{"compound": "In1 N1 Y2", "space_group": "#194", "method": "PET-OMat-S (machine-learned potential)", "Voigt–Reuss–Hill shear modulus [GPa]": 51.00, "Young's modulus (Voigt–Reuss–Hill average) [GPa]": 126.5, "stiffness matrix element C11 [GPa]": 154.4, "stiffness matrix element C12 [GPa]": 43.52, "stiffness matrix element C13 [GPa]": 45.64, "stiffness matrix element C33 [GPa]": 151.9}
{"compound": "C1 Hf1 Ti2", "space_group": "#65", "method": "r2SCAN", "a-axis length [angstrom]": 4.616, "b-axis lattice constant [angstrom]": 8.762, "c-axis lattice parameter [angstrom]": 3.088, "ρ_calc [g/cm^3]": 7.611, "mean nearest-neighbor separation [angstrom]": 2.147}
{"compound": "Ge1 Si2 Sn1", "space_group": "#156", "system": "biaxially strained by -3% in the (10-10) plane, cell otherwise fixed", "method": "HSE06", "calculated VBM–CBM gap [eV]": 0.00}
{"compound": "Sb2 Ta1", "space_group": "#139", "method": "r2SCAN", "bulk resistivity × MFP, c direction [10⁻¹⁶ Ω m²]": 11.48}
{"compound": "Ir1 Ni1 V1 W1", "space_group": "#47", "method": "HSE12", "average volume per atom [Å^3/atom]": 13.1}
{"compound": "Al3 Ba1 Mg1", "space_group": "#119", "method": "r2SCAN+rVV10", "electronic density of states near the Fermi level (within about 0.2 eV) [states/eV per atom]": 0.343}
{"compound": "Al1 Fe6 Ga3 V2", "space_group": "#71", "method": "r2SCAN", "remark": "doubtful", "Poisson's ratio from the Hill-averaged bulk and shear moduli": 0.235, "vL (polycrystal) [km s⁻¹]": 5.122, "isotropic aggregate VS [km s⁻¹]": 3.015, "θD from elastic constants [K]": 433.2}
{"compound": "Ge3 S8 Sn1", "space_group": "#1", "method": "PET-MAD-S 1.6 (machine-learned potential)", "Voigt–Reuss–Hill shear modulus [GPa]": 9.72, "Young's modulus (Voigt–Reuss–Hill average) [GPa]": 25.09, "max. Γ phonon freq. (computed cell) [cm⁻¹]": 431.6, "ΔE_mix vs. P21 SnS2 and P21 GeS2 [meV atom⁻¹]": -4.732, "Poisson's ratio from the Hill-averaged bulk and shear moduli": 0.291, "vL (polycrystal) [km s⁻¹]": 3.251}
{"compound": "blue gold (AuIn2)", "method": "PBEsol", "K0 [GPa]": 69}
{"compound": "CsSbCl6", "space_group": "R-3", "method": "HSE06+BSE", "exciton binding energy (lowest direct state) [eV]": 2.109, "lowest optically allowed excitonic transition energy [eV]": 1.965}
{"compound": "BaAgSi3", "space_group": "I4mm", "method": "OFR2", "electronic density of states near the Fermi level (within about 0.2 eV) [states/eV per atom]": 0.224}
{"compound": "Na3TeF", "space_group": "Pm-3m", "method": "PBEsol", "average volume per atom [Å^3/atom]": 20.3}